Simulation summary

[r2SCAN] Ca3Rh3Si2 [Pnma]: plasma frequency = 2.61 eV, rms Fermi velocity = 3.37 ×10⁵ m/s, resistivity times mean free path = 26.6 ×10⁻¹⁶ Ω m², lowest plasma frequency = 1.73 eV, highest plasma frequency = 3.71 eV, resistivity times mean free path along best axis = 14.8 ×10⁻¹⁶ Ω m²
[r2SCAN + spin-orbit coupling] NaHg2F5 [Cmcm]: valence spin splitting = 0.00 meV, valence spin splitting coefficient α = 0.00 eV Å, conduction spin splitting = 0.00 meV, conduction spin splitting coefficient α = 0.00 eV Å
[r2SCAN+rVV10] FeTaSe2 [No. 14]: nearest neighbours (Fe–Fe) = 2.34 Å, nearest neighbours (Fe–Se) = 2.42 Å, nearest neighbours (Fe–Ta) = 2.60 Å
[r2SCAN+rVV10] Sr3Sb5 [No. 2]: electrons per atom (filled shells, Sb 5s) = 1.8, band centre from the Fermi level (filled shells, Sb 5s) = -9.04 eV, electrons per atom (filled shells, Sb 5p) = 3.9, band centre from the Fermi level (filled shells, Sb 5p) = -2.34 eV
[r2SCAN+rVV10] SrAg2SnSe3S [No. 1]: energy above hull = 19 meV/atom, cohesive energy = 3.69 eV/atom, density = 5.58 g/cm³, formation energy with spin-orbit coupling = -0.816 eV/atom
[r2SCAN] Pt12Ga3Sb [No. 123]: states at the Fermi level per eV per atom of its element (Pt 5d) = 0.58, states at the Fermi level per eV per atom of its element (Ga 4s) = 0.002, states at the Fermi level per eV per atom of its element (Ga 4p) = 0.014, states at the Fermi level per eV per atom of its element (Sb 5s) = 0.001, states at the Fermi level per eV per atom of its element (Sb 5p) = 0.037
[HSE06] stannite Cu2MnSnSe4 [I-42m]: computed band gap = 0.9 eV; vs experiment: Cu2MnSnSe4 (kesterite, I-4): band gap 0.88 eV (direct)
[r2SCAN] SrRh5Sb3 [Cmcm]: interband ε2 (3 eV) = 9.9, interband ε2 (5 eV) = 6.0
[r2SCAN+rVV10 shifted to the HSE06 gap] Li(NH3)2Br [C2/c]: refractive index at long wavelengths = 1.56, electronic permittivity = 2.43, refractive index at 589 nm = 1.58, birefringence at long wavelengths = 0.027, birefringence at 589 nm = 0.029, Abbe number = 42
[r2SCAN] La2CuFeO6 [No. 14]: mean spins with what they induce (Cu) = 1.28 μB, mean spins with what they induce (Fe) = 4.27 μB
[r2SCAN] Y2Hf5Ir3 [No. 36]: states at the Fermi level per eV per atom of its element (Y 4d) = 0.93, states at the Fermi level per eV per atom of its element (Hf 5d) = 0.79, states at the Fermi level per eV per atom of its element (Ir 5d) = 0.21
[r2SCAN+rVV10] TaRhSe4 [Pmn21]: formation energy = -0.8 eV/atom